First-principles data

Compound  Symmetry  Method  Principal component of the electric field gradient at the antimony site [×10²¹ V/m²]
Ce6 Mg23 Sb1  Fm-3m, cubic  DFT (r2SCAN)  0.01